First-principles data

SnSiTe$_3$ [P$\bar{1}$], As-for-Te substitution (As$_\text{Te}$) (site 2 of 3), 1 in 18
functional: GGA-PBEsol
lattice parameter a: 4.139 Å
lattice parameter b: 7.664 Å
lattice constant c: 10.37 Å
average distance from the dopant site to its 3 nearest neighbors: 2.708 Å
lattice volume change on a per-atom basis: -1.962 %